Simulation summary

Q: What does r2SCAN meta-GGA give for HfIn₂CdO₆ (P6̄m2)?
A: The E_f is -2.05 eV atom⁻¹.

Task: estimate the r2SCAN meta-GGA result for MnSr₂Si₂O₈ (P4bm).
Answer: maximum site-projected spin moment 2.670 μB

Q: What does DFT (PBE) give for rubidium graphite (P6/mmm) ((0001)-plane biaxial strain: +3%, cell clamped out of plane)?
A: The mean density of states in a window of roughly ±0.2 eV centred on E_F is 0.252 states/eV per atom, the strain energy is 46.00 meV atom⁻¹ and the mean biaxial stress (tension positive) is 16.54 GPa.

Task: estimate the AM05 result for Cu3In2AlO6 (C2/m).
Answer: atomic volume 12.6 Å^3/atom

Q: What does r2SCAN meta-GGA give for ordered Nb₀.₅Ta₀.₅VSi₂ (Pmmm) (remark: doubtful: it includes the strain energy of another functional's geometry)?
A: The E_f is -0.27 eV atom⁻¹.

In the lab, CdSnO3 (Pnma) shows a density of 7.615 g/cm³ (perovskite type, X-ray cell volume) and a = 7.8 Å (distorted perovskite, pseudocubic cell, on the paper's own axes).
Q: What does r2SCAN meta-GGA give for CdSnO3 (Pnma)?
A: The volumetric mass density is 7.591 g cm⁻³, the mean distance to the closest neighbouring atom is 2.106 Å, the lattice constant a is 5.615 Å, the cell parameter along the b axis is 7.921 Å, the cell parameter along the c axis is 5.491 Å and the shortest Sn–X distance (X any atom) is 2.060 Å.

Task: estimate the SevenNet-l3i5 (machine-learned potential) result for SrCaNb2O6 (Imm2).
Answer: bulk modulus 164 GPa

Task: estimate the PW91 result for Sn₂Bi₂Au₃Pt (P3m1) (under an applied pressure of 0.5 GPa).
Answer: DOS at the Fermi level 0.436 states/eV per atom